DFT results

formula; space group; system; functional; remark; result
bare diamond(100)-(2×1) with unbuckled dimers; -; etch step CF4(g) → CF3 (on 1 C) + F (on 1 C) (CF4 breaking its C-F bond), lateral cell size: 1.01 nm²; HSE06-D3(BJ)//r2SCAN+rVV10; "not checked against measurements; r2SCAN+rVV10's magnetism here may be an artefact"; "adsorption energy before reaction (negative if bound) -0.14 eV; reaction energy (from the separated reactants to the product) -2.09 eV"
one-layer GaInSe₂Te sheet isostructural with α-In₂Se₃, atomic layers Se-Ga-Te-In-Se counted from the bottom; -; reference: polar form with bottom tetrahedral metal, AbCaB configuration with both cations octahedral and the middle anion centred, at its own equilibrium lattice constant; r2SCAN+rVV10; "not checked against measurements; rough, as the gap is nearly or fully closed; the gap closes away from the polar form, so it's sensitive to the k-mesh"; energy relative to the polar form 213.77 meV per 5-atom cell
aqueous cleavage of the In-O bond of In(OH)2(H2O)-OZn(OH)(H2O)2 (a cluster model of an oxide of In, Ga, Zn or Sn, such as IGZO or ITO) by acid hydrolysis with H3O⁺; -; explicit solvation by 3 extra waters, 1 molar etchant, hydrolytic mechanism; ωB97M-V/C-PCM//B3LYP-D4; "this method missed its lab check; includes the metal's uptake of water; the metal may hold too few waters; forms with a further bridge, which can be much lower, were left out"; "Gibbs energy of the reactant complex relative to the separated reactants (25 °C) -76.5 kJ/mol; Gibbs energy of the transition state relative to the separated reactants (In-O breaks and H transfer, 25 °C) -37.8 kJ/mol; Gibbs energy of the product complex relative to the separated reactants (25 °C) -66.4 kJ/mol"
hydroxylated anatase TiO2(001), with 4.7 terminal OH per nm²; -; "surface Ti atom (bonded to 5 O, and to Cl of the adsorbate; 1.6 Å below the adsorbate-free surface's top heavy atom) beside intact adsorbed SiH2Cl2, coverage 0.78 per nm²"; r2SCAN+rVV10; "the real surface's full reconstruction is left out; partly dissociated, with a bond stretched by over 18%"; "shortest bond length Ti-O 1.77 Å; longest bond length Ti-O 2.11 Å; bond length Ti-Cl (to the adsorbate) 2.43 Å"
hexagonal MoP; #187; B bound to the P vacancy, B coordinated by 6 Mo; r2SCAN meta-GGA; rough, from a coarse k-mesh; relaxation volume -6.1 Å³
GaAs; -; Ga-on-As antisite defect adjacent to a S dopant on an As site (Ga_As–S_As), charge +1, spin 1, about Cs symmetry, nucleus: As with 4 Ga at 2.45 to 2.49 Å, 3.94 Å from the atom with the most spin, mean of 2 alike; PBEsol on HSE06 geometries; "the ground state is unsure; the isotropic part lacks core polarization; in a test radical the isotropic part was over 25% off the all-electron value"; "isotropic ⁷⁵As hyperfine coupling a 18.2 MHz; axial ⁷⁵As hyperfine coupling b (A∥ = a + 2b) 11.1 MHz"
BAs (F-43m) with Sn on 3.12% of the B sites (1.1×10²¹ cm⁻³); -; periodic array of neutral dopants, at the undoped r2SCAN lattice, no spin-orbit coupling; LAK on r2SCAN geometries; not checked against measurements; "shift of the valence band edge on doping (aligned at the host's cores) 0.012 eV; spectral weight kept by the valence band edge 96 %; share of the valence band edge on Sn 3.4 %; shift of the conduction band edge on doping (aligned at the host's cores) -0.115 eV; spectral weight kept by the conduction band edge 96 %; share of the conduction band edge on Sn 5.2 %"
amorphous phase of In-Ga-Zn-O with 1:2:1 cation stoichiometry; -; O atom (bonded to 2 In, 1 Ga and 1 Zn at 1.85 to 2.33 Å), quenched sample no. 8, free of defects; LAK on r2SCAN geometries; "such values missed their lab check; a learned potential made the glass; the sign means little, as η is near 1"; quadrupole coupling C_Q of ¹⁷O -1.93 MHz